Calculations on CaYCu2Si2 in P-3m1 with r2SCAN meta-GGA (remark: metallic, and in good metals electrons carry most of the heat) yield a bulk modulus divided by modulus of rigidity of 1.64, a longitudinal acoustic velocity of 5.80 km s⁻¹, a shear-wave speed cs of 3.36 km s⁻¹, a vm of 3.73 km s⁻¹, a Debye temperature of 414 K and a minimum lattice thermal conductivity of 0.97 W/(m K).
With r2SCAN+rVV10, we obtain for strontium yttrium silver selenide (SrYAgSe₃) in P2₁/m an electron effective mass me* along the b direction of 0.32 m_0, an electron m* at 5° relative to the a axis of 0.34 m_0 and an electron m* at 5° relative to the a–b plane normal of 2.1 m_0.
With r2SCAN meta-GGA, we obtain for Au₄ZnAl₂ intermetallic in Pbam a gold 5d occupation number per atom of 9.7, an occupied Au 5d band center relative to the Fermi level of -5.28 eV, a zinc 3d occupation number per atom of 10, an occupied Zn 3d band center relative to the Fermi level of -7.82 eV, an aluminum 3p occupation number per atom of 2.4 and an occupied Al 3p band center relative to the Fermi level of -3.99 eV.
With r2SCAN+U, we obtain for YbMn₄Cm₃O₁₂ in Pm a nearest-neighbour Mn–O distance of 1.92 Å, a nearest-neighbour Yb–O distance of 2.26 Å and a closest curium–oxygen separation of 2.33 Å.
Calculations on TiTaFe2 in Fm-3m with r2SCAN meta-GGA yield an average QTAIM atomic volume of Ti of 9.6 Å^3, an average QTAIM atomic volume of Ta of 15.2 Å^3 and an average QTAIM atomic volume of Fe of 15.1 Å^3.
With r2SCAN+U, we obtain for silver uranium fluoride (AgUF₆) in R-3 an absolute value of the spin moment μS at the U site (SOC included) of 0.83 μ_B and a net spin moment with SOC of 0.94 μB per formula unit.
With r2SCAN meta-GGA, we obtain for W₅Mn intermetallic in Cmmm a tungsten 5d occupation number per atom of 5.0, an occupied W 5d band center relative to the Fermi level of -2.92 eV, a manganese 3d occupation number per atom of 5.7 and an occupied Mn 3d band center relative to the Fermi level of -2.26 eV.
Calculations on cesium potassium titanium fluoride (Cs₂KTiF₆) in Immm with r2SCAN+U yield a magnetisation μ0M of 0.062 T.
With r2SCAN+U, we obtain for rubidium sodium titanium fluoride (Rb₂NaTiF₆) in Immm a CBM effective mass of 26.00 m_0.
With r2SCAN+rVV10, we obtain for rubidium cerium cobalt sulfide (RbCeCoS₃) in Cmcm a net spin moment of 0.33 Bohr magnetons per atom.
With r2SCAN meta-GGA, we obtain for Ca₈HP₅ in I-4 a splitting of the top two valence bands of 0.00 eV.
Calculations on vanadium oxide (V₇O₁₃) in P1 with r2SCAN+U yield an elastic tensor component C24 of -0.3 GPa, an elastic tensor component C25 of -10.9 GPa, an elastic tensor component C26 of -16.9 GPa, an elastic tensor component C34 of -6.0 GPa, an elastic tensor component C35 of 0.3 GPa and an elastic tensor component C36 of 2.8 GPa.
Calculations on GaNaO₅Te in C2/c with r2SCAN meta-GGA yield a mean Bader charge on sodium atoms of 0.90 e, a mean Bader charge on gallium atoms of 1.99 e, a mean Bader charge on tellurium atoms of 3.52 e and a mean Bader charge on oxygen atoms of -1.28 e.
With r2SCAN meta-GGA, we obtain for PrIrIn₅ intermetallic in P4/mmm an average QTAIM atomic volume of Pr of 21.7 Å^3, an average QTAIM atomic volume of Ir of 24.9 Å^3 and an average QTAIM atomic volume of In of 23.9 Å^3.
With r2SCAN+rVV10, we obtain for NaCeIn4S8 in R3m a nearest-neighbour In–S distance of 2.52 Å, a nearest-neighbour Na–S distance of 2.59 Å and a nearest-neighbour Ce–S distance of 2.76 Å.
Calculations on Cr₂Rh₆Ir intermetallic in C2/m with r2SCAN meta-GGA yield a magnetic moment at the Cr site of 2.66 μ_B and a magnetic moment at the Ir site of -0.40 μ_B.
Calculations on barium niobium fluoride (BaNbF₆) in R-3m with r2SCAN meta-GGA yield a magnetic Curie temperature of 0.41 K, a mean-field critical temperature of 0.54 K, a paramagnetic Curie temperature θp of 0.54 K, a bandwidth of the spin-wave dispersion of 0.43 meV, a spin stiffness D of 1.6 meV Å² and an exchange constant A of 0.00 pJ/m.
Calculations on terbium vanadium oxide (Tb₅V₂O₁₂) in P-1 with r2SCAN+U (remark: 4f levels left out) yield a hull distance of 9 meV atom⁻¹, a crystallographic density Dx of 7.38 g cm⁻³ and a total mag. moment w/o 4f contribution of 0.00 μB per formula unit.
Calculations on LiSr2RuO6 in P21/c with r2SCAN meta-GGA yield a (ρλ)_max (worst transport axis) of 42.9 ×10⁻¹⁶ Ω m² and a current spin polarisation P of 100 %.
With r2SCAN meta-GGA, we obtain for NaMo3Se3 in P63/m a nearest-neighbour Mo–Se distance of 2.63 Å and a nearest-neighbour Na–Se distance of 3.24 Å.
With r2SCAN meta-GGA, we obtain for Pd₂PtGa₂ intermetallic in Cmc2₁ an unscreened plasma energy of the conduction electrons of 4.49 eV, a minimum unscreened ħω_p over polarizations of 4.06 eV, a lowest plasmon excitation energy of 15.01 eV, a −ε′/ε″ (633 nm) of 0.19, a solar absorptivity of the opaque material of 40 % and a luminous transmittance of a 10 nm thick film of 27 %.
With HSE06 hybrid DFT, we obtain for bismuth zinc fluoride (BiZnF₅) in C2/c a calculated band gap Eg of 5.40 eV.
With r2SCAN meta-GGA, we obtain for SrRu₂Al₉ intermetallic in P6/mmm a (ρλ)_max (worst transport axis) of 27.1 ×10⁻¹⁶ Ω m².
With r2SCAN meta-GGA, we obtain for Sc₃Ir₂Ag intermetallic in P4/mmm a free-carrier plasma frequency of 3.90 eV, a Fermi velocity vF (rms) of 4.91 ×10⁵ m/s, a bulk resistivity × electron mean free path of 17.3 ×10⁻¹⁶ Ω m², a minimum plasma energy ħω_p of 3.47 eV, a maximum plasma frequency of 4.64 eV and a ρ × λ (best axis) of 12.6 ×10⁻¹⁶ Ω m².